Calculated properties

## Cu3S2 (copper sulfide) in R32
r2SCAN results
remark: doubtful: the average over energy may be far from the value at the Fermi level itself, and can even change the other way
density of states within about 0.2 eV of the Fermi energy: 1.005 states/eV per atom

## LaSbAs in P-6m2
r2SCAN results
density of states within about 0.2 eV of the Fermi energy: 0.595 states/eV per atom
Drude plasma energy ħω_p averaged over directions: 5.888 eV
bare in-plane plasma frequency ω_p,ab: 6.619 eV
unscreened plasma frequency along c: 4.051 eV
ρ × λ (directional average): 11.86 10⁻¹⁶ Ω m²
ab-plane ρ × λ: 9.802 10⁻¹⁶ Ω m²

## IrNiSn4 in P4/mmm
r2SCAN results
density of states within about 0.2 eV of the Fermi energy: 0.292 states/eV per atom
Drude plasma energy ħω_p averaged over directions: 5.058 eV
bare in-plane plasma frequency ω_p,ab: 5.254 eV
unscreened plasma frequency along c: 4.642 eV
ρ × λ (directional average): 17.34 10⁻¹⁶ Ω m²
ab-plane ρ × λ: 15.89 10⁻¹⁶ Ω m²

## LaY2NC2 in P-3m1, +2% biaxial strain in the (0001) plane
LDA results
density of states within about 0.2 eV of the Fermi energy: 1.167 states/eV per atom
strain energy: 9.178 meV/atom
⟨σ_∥⟩ (tension positive): 4.527 GPa

## V4ZnCuC2 in P-6m2
WC results
density of states within about 0.2 eV of the Fermi energy: 0.737 states/eV per atom

## CSi3 in P-6m2
rSCAN results
density of states within about 0.2 eV of the Fermi energy: 0.130 states/eV per atom

## VSnS2Se2 in Pm, at 6 GPa
HSE06+D3(BJ) results
density of states within about 0.2 eV of the Fermi energy: 0.221 states/eV per atom
spin polarization ratio near the Fermi energy: 41.69 %
largest on-site spin moment: 1.601 μ_B

## ZrPtZn in P-62m, on the lattice of ZrPtAl
HSE06 results
density of states within about 0.2 eV of the Fermi energy: 0.577 states/eV per atom

## Ag2AuSn2 in P3m1, on the lattice of Pd2AuSn2
r2SCAN results
density of states within about 0.2 eV of the Fermi energy: 0.310 states/eV per atom
Drude plasma energy ħω_p averaged over directions: 6.586 eV
bare in-plane plasma frequency ω_p,ab: 7.152 eV
unscreened plasma frequency along c: 5.272 eV
ρ × λ (directional average): 12.57 10⁻¹⁶ Ω m²
ab-plane ρ × λ: 10.97 10⁻¹⁶ Ω m²

## Sc2RuCo in Fm-3m
r2SCAN results
density of states within about 0.2 eV of the Fermi energy: 0.515 states/eV per atom
average electron speed at the Fermi level: 6.226 10⁵ m/s
VRH shear modulus G: 67.81 GPa
VRH-averaged elastic modulus E: 175.3 GPa
single-crystal elastic constant C11: 255.1 GPa
single-crystal elastic constant C12: 83.55 GPa

## SrAg2Ga intermetallic in R-3m, +1.6% uniaxial strain along [1-100]
PBEsol results
density of states within about 0.2 eV of the Fermi energy: 0.494 states/eV per atom
average electron speed at the Fermi level: 6.806 10⁵ m/s
strain energy: 1.601 meV/atom
stress along the uniaxial loading direction (positive for tension): 1.334 GPa

## rock salt TiC in Fm-3m, +1.5% uniaxial strain along [001]
LDA results
density of states within about 0.2 eV of the Fermi energy: 0.146 states/eV per atom
strain energy: 3.464 meV/atom
stress along the uniaxial loading direction (positive for tension): 7.533 GPa

## ScIn2 intermetallic in P6/mmm
rSCAN results
density of states within about 0.2 eV of the Fermi energy: 0.453 states/eV per atom
average electron speed at the Fermi level: 5.160 10⁵ m/s

## Sn2S2SeTe in P3m1, +0.5% uniaxial strain along [1-100]
HSE06+D3(BJ) results
density of states within about 0.2 eV of the Fermi energy: 0.119 states/eV per atom
strain energy: 0.143 meV/atom
stress along the uniaxial loading direction (positive for tension): 0.359 GPa

## PtAlSi (platinum aluminum silicide) in P4/nmm
r2SCAN results
density of states within about 0.2 eV of the Fermi energy: 0.315 states/eV per atom
Drude plasma energy ħω_p averaged over directions: 6.780 eV
bare in-plane plasma frequency ω_p,ab: 7.267 eV
unscreened plasma frequency along c: 5.681 eV
ρ × λ (directional average): 11.16 10⁻¹⁶ Ω m²
ab-plane ρ × λ: 9.740 10⁻¹⁶ Ω m²

## Ti2VMoN2 (titanium vanadium molybdenum nitride) in Imm2, -3% uniaxial strain along [001], other dimensions held
optPBE-vdW results
density of states within about 0.2 eV of the Fermi energy: 0.763 states/eV per atom
strain energy: 8.543 meV/atom
stress along the uniaxial loading direction (positive for tension): -7.405 GPa